{"compound": "monoclinic Pt2TeSSe2", "space_group": "C2/m", "method": "rVV10", "V/N [Å^3/atom]": 23}
{"compound": "YZnP", "space_group": "P-6m2", "method": "optPBE-vdW", "lowest zone-center optical phonon frequency (negative if imaginary) [cm⁻¹]": -27.22}
{"compound": "monoclinic TaNbCS2", "space_group": "C2/m", "system": "using the TaNbCSe2 cell parameters", "method": "HSE06+D3(BJ)", "D(E) averaged from about 0.2 eV below to about 0.2 eV above EF [states/eV per atom]": 0.232}
{"compound": "double perovskite Ba2ErTaO6", "method": "DFT-r2SCAN", "formation enthalpy [eV per atom]": -3.4}